Y3UO7 (#63) was studied in r2SCAN+U, where its energy above the convex hull equals 37 meV atom⁻¹ and its density ρ equals 6.59 g/cm³. Within r²SCAN, LaAu2Zn4 (Cmmm) is found to have a 450 nm reflectance of 62 %, a 550 nm reflectance of 64 %, a 633 nm reflectance of 61 % and a 650 nm reflectance of 62 %.